Calculated properties

## NaPuCl6 (Fm-3m)
r²SCAN+rVV10 shifted to the HSE06 gap results
refractive index in the long-wavelength limit: 1.77
high-frequency dielectric constant: 3.13
n at 589 nm: 2.03
direct absorption onset at α = 1 μm⁻¹: 2.07 eV
calculated absorption edge offset above Eg: 0.05 eV
direct absorption onset at α = 10 μm⁻¹: 2.27 eV

## Ra3Si6O12N2 (P-3)
r²SCAN shifted to the HSE06 gap results
refractive index in the long-wavelength limit: 1.71
high-frequency dielectric constant: 2.92
n at 589 nm: 1.72
optical anisotropy Δn in the long-wavelength limit: 0.013
Δn(589 nm): 0.013
νd: 69